DFT results

amorphous SiO2 with 4.1 OH per nm², reaction O-[C4H12NSi]* + Hf(OtBu)4 → O-Hf(OtBu)3* + [C4H12NSi]OtBu (Hf(OtBu)4 = tetrakis(tert-butoxo)hafnium) at a full inhibitor layer of bis(dimethylamino)dimethylsilane (bound by SiMe2(NMe2)2 + H* → SiC4H12N* + C2H7N; 2.1 per nm²), 1.45 nm² cell, gas at 10 Pa by transition-state theory on HSE06-D3(BJ)//r2SCAN+rVV10 (remark: not checked against measurements; crowded by its periodic images; one patch of a glass that a learned potential made; the slab has a lower form; with estimated vibrations) -> log k (base 10, k in s⁻¹) for the surface reaction from the adsorbed state at 250 °C -20.1
clean W(110) surface, reaction SiH3(nBu) → C4H11Si* + H* (by C-H scission; SiH3(nBu) = butylsilane), A = 1.13 nm², P = 10 Pa by transition-state theory on optB88-vdW//r2SCAN+rVV10 (remark: r2SCAN+rVV10 missed its lab check on sticking probabilities; a lower path may exist; with estimated vibrations) -> log k (base 10, k in s⁻¹) for the surface reaction from the adsorbed state at 250 °C 4.9
clean Ru(0001) surface, reaction [C4H9N]H* + Ru(EtCp)2 → [C4H9N]Ru(EtCp)* + EtCpH (Ru(EtCp)2 = bis(ethylcyclopentadienyl)ruthenium) at a full inhibitor layer of butylamine (bound by BuNH2 → C4H10N* + ½ H2; 2.5 per nm²), A = 1.57 nm², P = 10 Pa by transition-state theory on optB88-vdW//r2SCAN+rVV10 (remark: not checked against measurements; an unconfirmed saddle; with estimated vibrations) -> log k (base 10, k in s⁻¹) for the surface reaction from the adsorbed state at 250 °C -9.9
amorphous Si3N4 surface with 4.3 NH2 nm⁻² and 4.3 NH nm⁻², reaction [C5H7O2]* + WCl5 → Cl* + [C5H7O2]WCl4 at a full inhibitor layer of acetylacetone (enol) (bound by Hacac + NH2* → C5H7O2* + NH3; 3.4 per nm²), less one molecule per cell,, A = 1.16 nm², P = 10 Pa by transition-state theory on HSE06-D3(BJ)//r2SCAN+rVV10 (remark: not checked against measurements; its edge-sharing tetrahedra may be unusually reactive; one patch of a glass that a learned potential made; the slab has a lower form; with estimated vibrations) -> log k (base 10, k in s⁻¹) for the surface reaction from the adsorbed state at 400 °C -14.5
OH-terminated amorphous Al2O3 (7.2 OH nm⁻²), reaction SiH3Cl → SiH3* + Cl*, A = 1.11 nm², P = 10 Pa by transition-state theory on HSE06-D3(BJ)//r2SCAN+rVV10 (remark: r2SCAN+rVV10 missed its lab check on sticking probabilities; a lower path may exist; includes a surface proton's move; one patch of a glass that a learned potential made; the slab has a lower form; with estimated vibrations) -> log k (base 10, k in s⁻¹) for the surface reaction from the adsorbed state at 250 °C 0.1
OH-terminated amorphous HfO2 (6.7 OH nm⁻²), reaction O-[C3H9Si]* + Hf(NMe2)4 → O-Hf(NMe2)3* + [C3H9Si]NMe2 (Hf(NMe2)4 = tetrakis(dimethylamido)hafnium) at a full inhibitor layer of (diethylamino)trimethylsilane (bound by SiMe3(NEt2) + H* → SiC3H9* + C4H11N; 2.5 per nm²), less one molecule per cell,, A = 1.19 nm², P = 10 Pa by transition-state theory on rev-vdW-DF2//r2SCAN+rVV10 (remark: not checked against measurements; an unconfirmed saddle; one patch of a glass that a learned potential made; other bonds change too; with estimated vibrations) -> log k (base 10, k in s⁻¹) for the surface reaction from the adsorbed state at 250 °C -7.1
clean Cu(111) surface, reaction Ru(EtCp)2 → Ru(EtCp)* + EtCp* (Ru(EtCp)2 = bis(ethylcyclopentadienyl)ruthenium) at a full inhibitor layer of butylamine (bound by BuNH2 → C4H10N* + ½ H2; 6.1 per nm²), A = 1.48 nm², P = 10 Pa by transition-state theory on optB88-vdW//r2SCAN+rVV10 (remark: not checked against measurements; a surface atom is drawn up, over an unknown barrier; from a constrained structure, not a true saddle; its electronic state is in doubt; with estimated vibrations) -> log k (base 10, k in s⁻¹) for the surface reaction from the adsorbed state at 250 °C -24.2